Calculated properties

We ran r2SCAN ΔSCF on r2SCAN+rVV10 geometries on an O atom (in C6H19AlHfN3O2; bonded to Al and Hf) of the adsorbed product of the step Al-O-H* + Hf(NMe2)4 → Al-O-Hf(NMe2)3* + HNMe2 (earlier: AlMe3 monomer binds at O-H and loses Me as CH4, then H2O replaces the grafted group's Me with OH, releasing CH4 (twice)) on α-cristobalite SiO2(101) with 4.9 single silanols per nm² (coverage 0.61 per nm²) (remark: its lab check passed, but had no case like this; the product may have lower forms) and found that its binding energy E_b of the oxygen 1s level with respect to the vacuum level of the surface without adsorbates (calibrated to one measured line) is 536.01 eV, its E_B(O 1s) − E_B(substrate O 1s) is -1.97 eV, its O 1s BE shift from the substrate line (initial-state part only) is -1.20 eV and its final-state contribution to the O 1s core-level shift relative to the substrate peak is -0.77 eV.